Calculated properties

(Sc, W):Hf0.5Zr0.5O2, antipolar orthorhombic Pbca, Sc/(all cations) = 6.25%, W/(all cations) = 3.12%, stress-free, Zr15Hf14Sc2WO64 SQS supercell, one configuration by r2SCAN+rVV10 => effective number of nearest neighbors of W 6.6, mean bond distance of W to its bonded neighbours 1.983 Å, effective number of nearest neighbors of O 3.4, mean bond distance of O to its bonded neighbours 2.130 Å